1. BeCu2SiTe4 (No. 121), temperature: 600, bands: hse06, doping: 19: Boltzmann transport with scattering in proportion to the density of states (r2SCAN's bands fitted to HSE06's, with spin-orbit coupling) thermopower at n = 10¹⁹ cm⁻³ and T = 600 K with a scattering rate proportional to the density of states -228 μV K⁻¹, Seebeck coefficient at 600 K and a hole concentration of 10¹⁹ cm⁻³ (scattering rate proportional to the DOS) 187 μV K⁻¹
2. Ga4GeSb2Se (No. 121), temperature: 600, bands: hse06, doping: 19: Boltzmann transport with scattering in proportion to the density of states (r2SCAN's bands fitted to HSE06's, with spin-orbit coupling) thermopower at n = 10¹⁹ cm⁻³ and T = 600 K with a scattering rate proportional to the density of states -61 μV K⁻¹, Seebeck coefficient at 600 K and a hole concentration of 10¹⁹ cm⁻³ (scattering rate proportional to the DOS) 220 μV K⁻¹
3. BiSb3Te6 (R3m), temperature: 600, bands: hse06, doping: 19: Boltzmann transport with scattering in proportion to the density of states (r2SCAN's bands fitted to HSE06's, with spin-orbit coupling) thermopower at n = 10¹⁹ cm⁻³ and T = 600 K with a scattering rate proportional to the density of states 10 μV K⁻¹, Seebeck coefficient at 600 K and a hole concentration of 10¹⁹ cm⁻³ (scattering rate proportional to the DOS) 77 μV K⁻¹
4. Sr5Bi2Te2S6 (P-3m1), temperature: 600, bands: hse06, doping: 19: Boltzmann transport with scattering in proportion to the density of states (r2SCAN's bands fitted to HSE06's, with spin-orbit coupling) thermopower at n = 10¹⁹ cm⁻³ and T = 600 K with a scattering rate proportional to the density of states -168 μV K⁻¹, Seebeck coefficient at 600 K and a hole concentration of 10¹⁹ cm⁻³ (scattering rate proportional to the DOS) 321 μV K⁻¹
5. sodium palladium oxide Na2PdO2 (No. 71), temperature: 600, bands: hse06, doping: 19: Boltzmann transport with scattering in proportion to the density of states (r2SCAN's bands fitted to HSE06's, with spin-orbit coupling) thermopower at n = 10¹⁹ cm⁻³ and T = 600 K with a scattering rate proportional to the density of states -417 μV K⁻¹, Seebeck coefficient at 600 K and a hole concentration of 10¹⁹ cm⁻³ (scattering rate proportional to the DOS) 518 μV K⁻¹
6. CdCu2GeSe2Te2 (No. 42), temperature: 600, bands: hse06, doping: 19: Boltzmann transport with scattering in proportion to the density of states (r2SCAN's bands fitted to HSE06's, with spin-orbit coupling) thermopower at n = 10¹⁹ cm⁻³ and T = 600 K with a scattering rate proportional to the density of states -168 μV K⁻¹, Seebeck coefficient at 600 K and a hole concentration of 10¹⁹ cm⁻³ (scattering rate proportional to the DOS) 227 μV K⁻¹
7. barium vanadium nitride Ba4VN4 (No. 2), temperature: 600, bands: hse06, doping: 19: Boltzmann transport with scattering in proportion to the density of states (r2SCAN's bands fitted to HSE06's, with spin-orbit coupling) thermopower at n = 10¹⁹ cm⁻³ and T = 600 K with a scattering rate proportional to the density of states -303 μV K⁻¹, Seebeck coefficient at 600 K and a hole concentration of 10¹⁹ cm⁻³ (scattering rate proportional to the DOS) 275 μV K⁻¹